With SCAN, we obtain for tetragonal Ta₂CrRu (P4/mmm, No. 123) a formation energy of -0.37 eV per atom. Calculations on orthorhombic Rb₂SiP₂ (Ibam, No. 72) with r2SCAN yield a volume of 29.9 Å³ per atom. With rVV10, we obtain for triclinic PdPtSn₂S₈ (P1̄, No. 2) a volume of 21.4 Å³ per atom. Calculations on rhombohedral ordered CuS₀.₅Te₀.₅ (R3m, No. 160) with PET-OMAD-S (machine-learned potential) (remark: without LO-TO splitting) yield a highest zone-center phonon of 329 cm⁻¹. Calculations on cubic HfAuZnIn (F4̄3m, No. 216) with HSE06 (remark: doubtful) yield a mean Fermi velocity of 5.362 10⁵ m/s. With PBEsol, we obtain for trigonal AlSiO₃ (P3̄1m, No. 162) a bulk modulus of 157 GPa. Calculations on Li2MgZnH6 (R3) (at 6 GPa) with r2SCAN+D4 yield a mean electronic relative permittivity of 4.465, a long-wavelength refractive index (mean over directions) of 2.113 and a birefringence (extraordinary less ordinary index) of 0.029. Calculations on monoclinic Ag₂CdSnS₄ (Pm, No. 6) (+4.5% uniaxial strain along [100]) with r2SCAN yield an energy relative to the unstrained cell of 8.419 meV/atom and a uniaxial stress, positive in tension of 2.499 GPa. Calculations on monoclinic NaAuPbTe₂ (P2/c, No. 13) with N12 yield a mean electronic relative permittivity of 10.62 and a long-wavelength refractive index (mean over directions) of 3.258. With r2SCAN, we obtain for tetragonal CeSnO₄ (P4/mmm, No. 123) (remark: without LO-TO splitting) a highest zone-center phonon of 621 cm⁻¹. Calculations on cubic ZrRuIrAl (F4̄3m, No. 216) with PET-OMat-S (machine-learned potential) yield a lowest optical phonon at the zone centre (negative if imaginary) of 181.8 cm⁻¹. With optPBE-vdW, we obtain for orthorhombic MgGaAsO (Pca2₁, No. 29) a volume of 17.5 Å³ per atom. Calculations on CaMgLaWO6 (Cm) with PBEsol yield a density of states within about 0.2 eV of the Fermi level of 0.478 states/eV per atom, a shear modulus (Hill average) of 47.26 GPa, a Young's modulus (Hill average) of 127.5 GPa, a Poisson's ratio (Hill average) of 0.348, a longitudinal speed of sound in a polycrystal of 5.795 km/s and a transverse speed of sound in a polycrystal of 2.794 km/s. With r2SCAN+D3(BJ), we obtain for tetragonal ordered In₀.₂Al₀.₈Sb (I4̄, No. 82) (remark: doubtful: it includes the strain energy of another functional's geometry) a formation energy of -0.23 eV per atom. Calculations on rhombohedral ordered MgS₀.₅Se₀.₅ (R3̄m, No. 166) (-1% biaxial strain in the (0001) plane) with r2SCAN (remark: without LO-TO splitting) yield a highest zone-center phonon of 357 cm⁻¹. Calculations on palmierite-type strontium orthovanadate with r2SCAN yield a calculated band gap of 4.10 eV. When it is measured, the optical gap is 3.85 eV (rhombohedral, fundamental absorption boundary, optical absorption).